1. solute nitrogen at the asymmetric Σ75 (3 -4 0)/(2 -11 10) interface between two body-centred cubic tungsten grains misoriented by 52.2°, lowest arrangement found, 2.66 solute atoms per nm²: PBEsol (remark: not checked against measurements) E_seg relative to the most stable site in bulk W, averaged per solute atom (negative if bound) -2.72 eV